r²SCAN+rVV10 run on bare TiN(100), reaction MoCp2H2 → C10H11Mo* + H* (by C-H scission, with the H going to the surface's N; MoCp2H2 = bis(cyclopentadienyl)dihydridomolybdenum), 1.16 nm² cell (remark: crowded by its periodic images) finished: Bader charge of the reacting Ti atom at the transition state = 1.86 e, Bader charge of the reacting N atom at the transition state = -1.74 e, Bader charge of the reacting C atom at the transition state = -0.47 e, Bader charge of the reacting H atom at the transition state = 0.34 e
ωB97M-V//r²SCAN+rVV10 run on hexafluorobutadiene adsorbed on Si0.5Ge0.5(100)-(2×1), with one H on each dimer atom, coverage 0.82 per nm², reacted: 1 of its C on 1 Ge, 1 of its C on 1 Si, inserted into a surface bond, and in the surface 1 Ge-Si bond opened (remark: not checked against measurements; one random arrangement of the alloy; other products may be lower) finished: reactive adsorption energy from the gas (negative if exothermic) = -1.18 eV
LC-ωPBE-D3(BJ)/SMD//B3LYP-D4 run on Si-Si bond-breaking attack of HF2⁻(aq) on the SiH2(OH)-Si(OH)3 cluster model of silicon, plus 3 explicit H2O, etchant conc. 1 M, proceeding associatively (remark: this method missed its lab check; in ωB97M-V/SMD it lies below a neighboring minimum, so is no barrier from that side) finished: Gibbs energy of the fourth transition state relative to the separated reactants (H transfer, 25 °C) = 85.8 kJ/mol
r²SCAN+rVV10 run on amorphous Al2O3 surface with an F coverage of 7.2 nm⁻², reaction AlBr3* → Al vacancy + AlBr3(g) at a top Al atom (originally bonded to 2 O and 2 F), surface area of 1.11 nm² per cell (remark: not checked against measurements; a state may be metastable; one patch of a glass that a learned potential made; the surface is metastable, as it has a lower form) finished: desorption energy of the etch product = 1.87 eV
HSE06 run on Au3Y (Pmmn, No. 59), r2SCAN-relaxed structure, a < c < b finished: ballistic conductance per area (across the (111) plane) = 0.474 ×10¹⁵ S/m²
r²SCAN+rVV10 run on P42/nmc-phase Hf0.5Zr0.5O2 whose cation sites are 6.25% Al and whose O sites are 1.56% vacant, the vacancies compensating the dopant, epitaxial constraint: polar phase (001), biaxial strain -1%, orientation of lowest energy for this phase, 1 SQS, Hf15Zr15Al2O63 finished: effective coordination number of Al = 4.0, mean bond length of Al = 1.810 Å, effective coordination number of Hf = 6.2, mean bond length of Hf = 2.110 Å, effective coordination number of Zr = 6.7, mean bond length of Zr = 2.145 Å
PBEsol on HSE06 geometries run on monoclinic HfO2 (P21/c, No. 14), hafnium-site chromium (CrHf), charge -1, spin 3/2, about C1 symmetry, nucleus: Hf with 7 O at 2.04 to 2.27 Å, 3.29 Å from the atom with the most spin (remark: hardly checked against measurements for such a metal; the isotropic part lacks core polarization) finished: isotropic ¹⁷⁷Hf hyperfine coupling a = 4.88 MHz, axial ¹⁷⁷Hf hyperfine coupling b (A∥ = a + 2b) = 0.25 MHz
r²SCAN+rVV10//rev-vdW-DF2 run on the reaction CH3C(C)C(CH)CH2* + O* → CH3C(C)C(C)CH2* + OH* on Ru(10-15) (remark: the same calculation in rev-vdW-DF2 missed its lab check) finished: activation barrier from the separately adsorbed reactants = 1.50 eV